First-principles data

compound; space group; method; result; experiment
tetragonal lithium silver oxide (LiAgO2); P42/mmc; r²SCAN; decomposition energy (negative if stable) -8 meV atom⁻¹; -
rhombohedral strontium zirconium nitride (SrZrN2); R-3m; r²SCAN+rVV10, under hydrostatic pressure; bulk modulus under hydrostatic pressure 166 GPa; -
triclinic iron oxide (Fe2O3); P1; r²SCAN+U; highest magnetic moment on any atom 3.95 μ_B; Fe2O3 (α, corundum, R-3c): ordered moment 5 μB (for Fe, approximate, neutron diffraction)
triclinic CoThI5Br; P-1; r²SCAN+U; average volume per atom 42.2 Å³/atom; -
trigonal erbium silver telluride (ErAgTe2); P3m1; r²SCAN; average volume per atom 31.4 Å³/atom; -
tetragonal Rb2SbCl6; I41/amd; HSEsol; theoretical E_gap 0.89 eV; -
orthorhombic sodium lithium titanium oxide (NaLi3TiO4); Fmm2; r²SCANh; "theoretical direct gap Eg^dir 6.44 eV; mass per unit volume 2.63 g/cm^3; decomposition energy (negative if stable) 22 meV atom⁻¹"; -
tetragonal ordered SrHf0.5Ti0.5O3; P4cc; r²SCAN; formation energy -3.54 eV atom⁻¹; -
monoclinic lithium chromium ruthenium oxide (Li5Cr2RuO8); C2; r²SCAN; average volume per atom 8.5 Å³/atom; -
FeTiO3(OH); Pc; r²SCAN+U; theoretical direct gap Eg^dir 2.77 eV; -
tetragonal Mn-Fe-Co compound Mn4FeCo3; P4/nmm; r²SCAN; net magnetic moment μ 0.00 μB/atom; -
Ba2NiIrO6; Fm-3m; r²SCAN; magnetic polarization J 0.45 T; -
GdZnPO; R-3m; HSE; theoretical E_gap 2.07 eV; -
CoGe2; Cmce; r²SCAN; formation energy -0.01 eV atom⁻¹; -
orthorhombic Cs12S5F2; Cmmm; GGA-PBE; formation energy -1.35 eV atom⁻¹; -
orthorhombic strontium iron indium oxide (Sr2FeInO5); Ima2; r²SCAN; "mass per unit volume 5.34 g/cm^3; decomposition energy (negative if stable) 28 meV atom⁻¹; atomization energy per atom 5.15 eV atom⁻¹"; -